Calculated properties

Cu$_{3}$Ga$_{7}$Al$_{4}$(NH$_{3}$)$_{4}$Se$_{18}$ (C2, monoclinic) by DFT-HSE06 => band gap of a free layer in HSE06 1.28 eV